Calculated properties

an N vacancy near the interface of SiO2 on Si3N4, 6.2 Å into the amorphous Si3N4 from interface 2, at a site bonded to 3 Si by DFT-HSE06 (remark: one site in one model; a metastable level; the glass itself may hold the carrier; includes a wider rearrangement of the stack; not converged with the cell's size; this method missed its lab check) => transition level above valence band of amorphous Si3N4 (+3/+2) 0.69 eV, transition level below conduction band of amorphous Si3N4 (+3/+2) 3.76 eV, transition level above valence band of amorphous SiO2 (+3/+2) 3.03 eV, transition level below conduction band of amorphous SiO2 (+3/+2) 4.44 eV